Simulation summary

a-InGaZnO4 at a low density of 5.24 g/cm³, O atom (bonded to 1 Ga and 3 Zn; 2.97 Å from the defect) at interstitial H (charge +1; as a hydroxyl; nearest metals Zn at 2.4 Å, In at 2.6 Å, Zn at 2.6 Å, Zn at 2.8 Å and In at 2.9 Å); DFT (r2SCAN) (remark: not checked against measurements; a learned potential made the glass; without the cell's charged background, about 0.2 eV higher per unit of positive charge; with the core hole its sign may differ); ΔE_B(O 1s, initial state) with respect to the pristine-film O average 0.47 eV; initial-state contribution to the O 1s binding energy shift, referenced to the same atom with no defect present 0.46 eV